DFT results

[r2SCAN meta-GGA] PbAl2(SeO3)4 (P1): average QTAIM atomic volume of Pb = 22.4 Å³, average QTAIM atomic volume of Al = 3.2 Å³, average QTAIM atomic volume of Se = 14.7 Å³, average QTAIM atomic volume of O = 14.0 Å³
[r2SCAN meta-GGA] AlLiS2 (Pna2_1): average QTAIM atomic volume of Li = 3.7 Å³, average QTAIM atomic volume of Al = 5.2 Å³, average QTAIM atomic volume of S = 35.3 Å³
[r2SCAN meta-GGA] GaNi16Sr2 (R3m): average QTAIM atomic volume of Sr = 15.8 Å³, average QTAIM atomic volume of Ni = 12.7 Å³, average QTAIM atomic volume of Ga = 12.0 Å³
[r2SCAN+rVV10] RbGeI3 (Pm-3m): average QTAIM atomic volume of Rb = 33.4 Å³, average QTAIM atomic volume of Ge = 18.3 Å³, average QTAIM atomic volume of I = 49.4 Å³
[r2SCAN meta-GGA] Zn2Cu2NbTi2 (C2/m): average QTAIM atomic volume of Ti = 11.2 Å³, average QTAIM atomic volume of Nb = 17.6 Å³, average QTAIM atomic volume of Cu = 15.1 Å³, average QTAIM atomic volume of Zn = 15.8 Å³
[r2SCAN meta-GGA] Th3HgC (Pm-3m): average QTAIM atomic volume of Th = 26.4 Å³, average QTAIM atomic volume of Hg = 36.4 Å³, average QTAIM atomic volume of C = 14.8 Å³
[r2SCAN meta-GGA] Al3IrLa3Si2 (P-62m): average QTAIM atomic volume of La = 22.0 Å³, average QTAIM atomic volume of Ir = 36.1 Å³, average QTAIM atomic volume of Al = 13.1 Å³, average QTAIM atomic volume of Si = 28.9 Å³
[r2SCAN+U] MoBa3NaO6 (C2/c): average QTAIM atomic volume of Na = 8.5 Å³, average QTAIM atomic volume of Ba = 23.9 Å³, average QTAIM atomic volume of Mo = 9.3 Å³, average QTAIM atomic volume of O = 15.1 Å³
[r2SCAN meta-GGA] Ir2ScSi4 (Pnma): average QTAIM atomic volume of Sc = 10.5 Å³, average QTAIM atomic volume of Ir = 23.2 Å³, average QTAIM atomic volume of Si = 12.0 Å³
[r2SCAN+rVV10] C20H18O (P-1): average QTAIM atomic volume of C = 10.0 Å³, average QTAIM atomic volume of H = 6.6 Å³, average QTAIM atomic volume of O = 16.8 Å³
[r2SCAN+rVV10] Sm2BaS4 (Pnma): average QTAIM atomic volume of Ba = 26.0 Å³, average QTAIM atomic volume of Sm = 17.9 Å³, average QTAIM atomic volume of S = 31.0 Å³
[r2SCAN meta-GGA] Cu2MgSr6 (Immm): average QTAIM atomic volume of Sr = 30.8 Å³, average QTAIM atomic volume of Mg = 67.0 Å³, average QTAIM atomic volume of Cu = 44.9 Å³
[r2SCAN meta-GGA] V3Pb5O12Cl (P6_3/m): average QTAIM atomic volume of Pb = 21.4 Å³, average QTAIM atomic volume of V = 7.6 Å³, average QTAIM atomic volume of O = 15.5 Å³, average QTAIM atomic volume of Cl = 27.4 Å³
[r2SCAN meta-GGA] Ni14GeSb (P4/mmm): average QTAIM atomic volume of Ni = 10.8 Å³, average QTAIM atomic volume of Ge = 13.0 Å³, average QTAIM atomic volume of Sb = 15.4 Å³
[r2SCAN meta-GGA] InPd2Gd2 (P4/mbm): average QTAIM atomic volume of Gd = 17.9 Å³, average QTAIM atomic volume of Pd = 24.4 Å³, average QTAIM atomic volume of In = 27.7 Å³
[r2SCAN meta-GGA] Ruddlesden–Popper Nb2SrLi2O7 (Cmcm): average QTAIM atomic volume of Li = 3.1 Å³, average QTAIM atomic volume of Sr = 15.4 Å³, average QTAIM atomic volume of Nb = 8.9 Å³, average QTAIM atomic volume of O = 14.5 Å³
[r2SCAN+rVV10] C7H9BrClNO4 (P-1): average QTAIM atomic volume of C = 10.4 Å³, average QTAIM atomic volume of H = 5.1 Å³, average QTAIM atomic volume of O = 15.7 Å³, average QTAIM atomic volume of N = 12.5 Å³, average QTAIM atomic volume of Br = 37.0 Å³, average QTAIM atomic volume of Cl = 5.2 Å³
[r2SCAN meta-GGA] Sc12Cu6Sn (Im-3): average QTAIM atomic volume of Sc = 14.8 Å³, average QTAIM atomic volume of Cu = 25.7 Å³, average QTAIM atomic volume of Sn = 43.3 Å³
[r2SCAN meta-GGA] In3Au6Ca2 (Cmmm): average QTAIM atomic volume of Ca = 13.2 Å³, average QTAIM atomic volume of Au = 26.2 Å³, average QTAIM atomic volume of In = 21.7 Å³
[r2SCAN meta-GGA] MgFe2Al10 (Cmcm): average QTAIM atomic volume of Mg = 6.5 Å³, average QTAIM atomic volume of Fe = 28.6 Å³, average QTAIM atomic volume of Al = 13.4 Å³
[r2SCAN+rVV10] Sb3Br2F16 (C2/c): average QTAIM atomic volume of Sb = 8.4 Å³, average QTAIM atomic volume of Br = 27.7 Å³, average QTAIM atomic volume of F = 15.7 Å³
[r2SCAN meta-GGA] Ca5Rh2Sn (I4/mcm): average QTAIM atomic volume of Ca = 16.3 Å³, average QTAIM atomic volume of Rh = 36.7 Å³, average QTAIM atomic volume of Sn = 62.6 Å³
[r2SCAN+rVV10] Ag2CsAtCl2 (P2_1/m): average QTAIM atomic volume of Cs = 38.0 Å³, average QTAIM atomic volume of Ag = 20.6 Å³, average QTAIM atomic volume of At = 48.0 Å³, average QTAIM atomic volume of Cl = 31.6 Å³
[r2SCAN+rVV10] C25H28N2O12S2 (P1): average QTAIM atomic volume of C = 9.3 Å³, average QTAIM atomic volume of H = 5.4 Å³, average QTAIM atomic volume of O = 17.6 Å³, average QTAIM atomic volume of N = 13.4 Å³, average QTAIM atomic volume of S = 5.6 Å³